Simulation summary

Task: estimate the HSE06 result for Cu_Si in 4H-carborundum (in its lowest form at each charge) (remark: not checked against measurements).
Answer: change in formation energy at a hydrostatic volume change of -1.5% (charge 0) 74 meV, change in formation energy at a hydrostatic volume change of +1.5% (charge 0) -75 meV, change in formation energy at -2% biaxial strain in the (001) plane (charge 0) 157 meV, change in formation energy at +2% biaxial strain in the (001) plane (charge 0) -196 meV, change in formation energy at -1% strain under uniaxial stress along [100] in the most favourable orientation (charge 0) 32 meV and change in formation energy at +1% strain under uniaxial stress along [100] in the most favourable orientation (charge 0) -39 meV

Q: What does HSE06 give for O on As's site next to interstitial H in zinc-blende AlAs (F-43m) (in its lowest form at each charge) (remark: not checked against measurements)?
A: The change in formation energy at a hydrostatic volume change of -1.5% (charge 0) is -159 meV, the change in formation energy at a hydrostatic volume change of +1.5% (charge 0) is 152 meV, the change in formation energy at -2% biaxial strain in the (001) plane in the most favourable orientation (charge 0) is -402 meV, the change in formation energy at +2% biaxial strain in the (001) plane in the most favourable orientation (charge 0) is 130 meV, the change in formation energy at -1% strain under uniaxial stress along [110] in the most favourable orientation (charge 0) is -111 meV and the change in formation energy at +1% strain under uniaxial stress along [110] in the most favourable orientation (charge 0) is -28 meV.

Q: What does HSE06 give for Pd_Zr in monoclinic zirconium oxide (in its lowest form at each charge) (remark: not checked against measurements)?
A: The change in formation energy at a hydrostatic volume change of -1.5% (charge -2, Fermi level at the valence band top) is 85 meV, the change in formation energy at a hydrostatic volume change of +1.5% (charge -2, Fermi level at the valence band top) is -81 meV, the change in formation energy at -2% biaxial strain in the (001) plane (charge -2, Fermi level at the valence band top) is 534 meV, the change in formation energy at +2% biaxial strain in the (001) plane (charge -2, Fermi level at the valence band top) is -366 meV, the change in formation energy at -1% strain under uniaxial stress along [100] (charge -2, Fermi level at the valence band top) is 64 meV and the change in formation energy at +1% strain under uniaxial stress along [100] (charge -2, Fermi level at the valence band top) is -75 meV.

Task: estimate the HSE06 result for the (C_O + H_i) complex in α-aluminium oxide (R-3c) (in its lowest form at each charge) (remark: the supercell may bias an open shell's anisotropy; not checked against measurements).
Answer: change in formation energy at a hydrostatic volume change of -1.5% (charge 0) 157 meV, change in formation energy at a hydrostatic volume change of +1.5% (charge 0) -154 meV, change in formation energy at -2% biaxial strain in the (001) plane (charge 0) 215 meV, change in formation energy at +2% biaxial strain in the (001) plane (charge 0) -242 meV, change in formation energy at -1% strain under uniaxial stress along [100] in the most favourable orientation (charge 0) 16 meV and change in formation energy at +1% strain under uniaxial stress along [100] in the most favourable orientation (charge 0) -64 meV

Q: What does HSE06 give for F_O in rutile germanium oxide (P42/mnm) (in its lowest form at each charge) (remark: not checked against measurements)?
A: The change in formation energy at a hydrostatic volume change of -1.5% (charge +1, Fermi level at the valence band top) is 42 meV, the change in formation energy at a hydrostatic volume change of +1.5% (charge +1, Fermi level at the valence band top) is -45 meV, the change in formation energy at -2% biaxial strain in the (001) plane (charge +1, Fermi level at the valence band top) is 49 meV, the change in formation energy at +2% biaxial strain in the (001) plane (charge +1, Fermi level at the valence band top) is -106 meV, the change in formation energy at -1% strain under uniaxial stress along [100] (charge +1, Fermi level at the valence band top) is 3 meV and the change in formation energy at +1% strain under uniaxial stress along [100] (charge +1, Fermi level at the valence band top) is -18 meV.

Q: What does HSE06 give for the (Vac_N + Vac_Si) complex in sinoite (disilicon dinitride oxide) (in its lowest form at each charge) (remark: the supercell may bias an open shell's anisotropy; not checked against measurements)?
A: The change in formation energy at a hydrostatic volume change of -1.5% (charge 0) is -229 meV, the change in formation energy at a hydrostatic volume change of +1.5% (charge 0) is 222 meV, the change in formation energy at -2% biaxial strain in the (001) plane (charge 0) is 8 meV, the change in formation energy at +2% biaxial strain in the (001) plane (charge 0) is -165 meV, the change in formation energy at -1% strain under uniaxial stress along [100] (charge 0) is 65 meV and the change in formation energy at +1% strain under uniaxial stress along [100] (charge 0) is -88 meV.

Q: What does HSE06 give for the (H_i + N_i) complex in gallium(III) nitride (GaN) (in its lowest form at each charge) (remark: not checked against measurements)?
A: The change in formation energy at a hydrostatic volume change of -1.5% (charge 0) is 257 meV, the change in formation energy at a hydrostatic volume change of +1.5% (charge 0) is -248 meV, the change in formation energy at -2% biaxial strain in the (001) plane (charge 0) is 500 meV, the change in formation energy at +2% biaxial strain in the (001) plane (charge 0) is -595 meV, the change in formation energy at -1% strain under uniaxial stress along [100] in the most favourable orientation (charge 0) is 28 meV and the change in formation energy at +1% strain under uniaxial stress along [100] in the most favourable orientation (charge 0) is -142 meV.

Q: What does HSE06 give for Zr_Mg in magnesia (MgO) (in its lowest form at each charge) (remark: not checked against measurements)?
A: The change in formation energy at a hydrostatic volume change of -1.5% (charge +2, Fermi level at the valence band top) is 162 meV, the change in formation energy at a hydrostatic volume change of +1.5% (charge +2, Fermi level at the valence band top) is -155 meV, the change in formation energy at -2% biaxial strain in the (001) plane in the most favourable orientation (charge +2, Fermi level at the valence band top) is 411 meV, the change in formation energy at +2% biaxial strain in the (001) plane in the most favourable orientation (charge +2, Fermi level at the valence band top) is -216 meV, the change in formation energy at -1% strain under uniaxial stress along [110] in the most favourable orientation (charge +2, Fermi level at the valence band top) is 135 meV and the change in formation energy at +1% strain under uniaxial stress along [110] in the most favourable orientation (charge +2, Fermi level at the valence band top) is 23 meV.

Q: What does PBEsol give for Sb_Ta in rock-salt tantalum monocarbide (remark: not checked against measurements)?
A: The change in formation energy at a hydrostatic volume change of -1.5% is 164 meV, the change in formation energy at a hydrostatic volume change of +1.5% is -167 meV, the change in formation energy at -2% biaxial strain in the (001) plane is 356 meV, the change in formation energy at +2% biaxial strain in the (001) plane is -373 meV, the change in formation energy at -1% strain under uniaxial stress along [100] is 81 meV and the change in formation energy at +1% strain under uniaxial stress along [100] is -80 meV.

Q: What does HSE06 give for Os_Al in aluminium nitride (AlN) (in its lowest form at each charge) (remark: not checked against measurements)?
A: The change in formation energy at a hydrostatic volume change of -1.5% (charge 0) is 88 meV, the change in formation energy at a hydrostatic volume change of +1.5% (charge 0) is -85 meV, the change in formation energy at -2% biaxial strain in the (001) plane (charge 0) is 401 meV, the change in formation energy at +2% biaxial strain in the (001) plane (charge 0) is -378 meV, the change in formation energy at -1% strain under uniaxial stress along [100] in the most favourable orientation (charge 0) is 30 meV and the change in formation energy at +1% strain under uniaxial stress along [100] in the most favourable orientation (charge 0) is -94 meV.

Task: estimate the HSE06 result for Co_Hf in baddeleyite-type hafnium dioxide (in its lowest form at each charge) (remark: the supercell may bias an open shell's anisotropy; not checked against measurements).
Answer: change in formation energy at a hydrostatic volume change of -1.5% (charge -2, Fermi level at the valence band top) 57 meV, change in formation energy at a hydrostatic volume change of +1.5% (charge -2, Fermi level at the valence band top) -30 meV, change in formation energy at -2% biaxial strain in the (001) plane (charge -2, Fermi level at the valence band top) 170 meV, change in formation energy at +2% biaxial strain in the (001) plane (charge -2, Fermi level at the valence band top) -144 meV, change in formation energy at -1% strain under uniaxial stress along [100] (charge -2, Fermi level at the valence band top) 89 meV and change in formation energy at +1% strain under uniaxial stress along [100] (charge -2, Fermi level at the valence band top) -88 meV

Task: estimate the PBEsol result for B_Si in fluorite-type cobalt disilicide (Fm-3m) (remark: not checked against measurements).
Answer: change in formation energy at a hydrostatic volume change of -1.5% -106 meV, change in formation energy at a hydrostatic volume change of +1.5% 98 meV, change in formation energy at -2% biaxial strain in the (001) plane -111 meV, change in formation energy at +2% biaxial strain in the (001) plane 102 meV, change in formation energy at -1% strain under uniaxial stress along [100] -16 meV and change in formation energy at +1% strain under uniaxial stress along [100] 16 meV